First-principles data

CsAg₂IBrCl in Pmmn, periodic 2/2 multilayer by SevenNet-l3i5 (machine-learned potential) → bulk modulus B_0 7 GPa